A (110)-oriented surface of RuCuAl [F-43m] (6.0 Å slab) was studied in r2SCAN, where its mean distance to the nearest neighbour equals 2.420 Å, its distance between the film's outermost nuclei equals 5.052 Å and its shortest distance between two atoms equals 2.294 Å.
Experiment gives MoO3 (Pnma) an electron affinity of 6.4 eV. Within LDA, a 2D form of MoO3-II [P21/m] (2 layers thick) is found to have an electron affinity of 7.09 eV.